First-principles data

[r²SCAN] tetragonal Sc4Ir3Ag intermetallic in #123 (remark: doubtful): electronic density of states near the Fermi level (within about 0.4 eV) = 0.406 states/eV per atom
[HSE06+D3(BJ)] trigonal Pd1 S1 Se1 in #156: electronic density of states near the Fermi level (within about 0.4 eV) = 0.244 states/eV per atom
[SOGGA] VCo2Ga3 in P4/mmm, Si substituting for Ga (13-fold site), 1 in 12: electronic density of states near the Fermi level (within about 0.4 eV) = 0.702 states/eV per atom, spin polarization near the Fermi level = 2.41 %, total spin magnetic moment of the cell = 0.836 μ_B, maximum local spin moment = 0.196 μ_B
[r²SCAN] trigonal Ta4Cr2C3 (tantalum chromium carbide) in #156, neutral chromium self-interstitial (Cr_i), supercell of 36 atoms: electronic density of states near the Fermi level (within about 0.4 eV) = 0.468 states/eV per atom
[GFN1-xTB (tight binding)] Si11C in P-4m2, neutral Si vacancy (site 4 of 6), 48-atom cell: electronic density of states near the Fermi level (within about 0.4 eV) = 0.261 states/eV per atom
[r²SCAN] hexagonal As1 Rh6 Sb3 Sr1 in #187, ruthenium on the rhodium site (RuRh) (11-fold site), 1/18 substitution: electronic density of states near the Fermi level (within about 0.4 eV) = 0.452 states/eV per atom
[GGA-PBEsol] cubic ZrCoZnIn intermetallic in #216, neutral indium vacancy (VIn), supercell of 32 atoms: electronic density of states near the Fermi level (within about 0.4 eV) = 0.798 states/eV per atom
[GGA-PBEsol] tetragonal Ba3AlO5 (barium aluminum oxide) in #140, lead on the aluminum site (PbAl), 1/8 substitution: electronic density of states near the Fermi level (within about 0.4 eV) = 0.774 states/eV per atom
[HSE] monoclinic ZrAl8B18 (zirconium aluminum boride) in #15, intermediate defect pair: electronic density of states near the Fermi level (within about 0.4 eV) = 0.117 states/eV per atom
[HSE] L12 Pt3Ag in Pm-3m, Li substituting for Pt, 4.17% Li: electronic density of states near the Fermi level (within about 0.4 eV) = 0.582 states/eV per atom
[HSE] tetragonal Ta2Au intermetallic in #129: electronic density of states near the Fermi level (within about 0.4 eV) = 0.506 states/eV per atom
[r²SCAN] gamma-TiAl in #123, gadolinium on the titanium site (GdTi), 1/16 substitution: electronic density of states near the Fermi level (within about 0.4 eV) = 0.657 states/eV per atom, spin polarization near the Fermi level = -2.21 %, total spin magnetic moment of the cell = 12.45 μ_B, maximum local spin moment = 7.405 μ_B
[HSE06+D3(BJ)] trigonal Hf2Zr2NbS10 (hafnium zirconium niobium sulfide) in #164: electronic density of states near the Fermi level (within about 0.4 eV) = 0.144 states/eV per atom
[GGA-PBEsol] tetragonal YbRh2Si2 (ytterbium rhodium silicide) in #139, neutral antisite silicon on the rhodium sublattice (SiRh), supercell of 25 atoms: electronic density of states near the Fermi level (within about 0.4 eV) = 2.452 states/eV per atom
[GGA-PBEsol] UCuSb in P63/mmc, Zr substituting for U, 1 in 12: electronic density of states near the Fermi level (within about 0.4 eV) = 1.521 states/eV per atom, spin polarization near the Fermi level = 24.86 %, total spin magnetic moment of the cell = 20.26 μ_B, maximum local spin moment = 1.938 μ_B
[DFT-LDA] FeIr3 in P4/mmm, Bi substituting for Ir (site 2 of 2), 1 in 24: electronic density of states near the Fermi level (within about 0.4 eV) = 1.161 states/eV per atom, spin polarization near the Fermi level = 0.99 %, maximum local spin moment = 1.916 μ_B
[r²SCAN] tetragonal VIr6Rh intermetallic in #123, niobium on the vanadium site (Nb_V), 1/4 substitution: electronic density of states near the Fermi level (within about 0.4 eV) = 0.885 states/eV per atom
[SG4] tetragonal Zr4GaSi (zirconium gallium silicide) in #97: electronic density of states near the Fermi level (within about 0.4 eV) = 0.880 states/eV per atom
[vdW-DF3-opt2] gamma-MoC in P-6m2, Sb substituting for Mo, 1 in 18: electronic density of states near the Fermi level (within about 0.4 eV) = 0.285 states/eV per atom
[WC] tetragonal SrGa2Al6 intermetallic in #123, nickel on the aluminum site (NiAl) (site 2 of 3), 1/24 substitution (remark: doubtful): electronic density of states near the Fermi level (within about 0.4 eV) = 0.402 states/eV per atom
[SOGGA11] trigonal As1 Hf1 Sb1 Zr1 in #164: electronic density of states near the Fermi level (within about 0.4 eV) = 0.313 states/eV per atom
[HSE12] trigonal Ag2Cu intermetallic in #164: electronic density of states near the Fermi level (within about 0.4 eV) = 0.215 states/eV per atom
[OFR2] CrSi2-type TaGe2, nickel on the germanium site (NiGe) (site 2 of 2), Ni doping level: 16.7%: electronic density of states near the Fermi level (within about 0.4 eV) = 0.590 states/eV per atom
[r2SCAN+SOC] triclinic TaRu5Al4 intermetallic in #2: electronic density of states near the Fermi level (within about 0.4 eV) = 0.577 states/eV per atom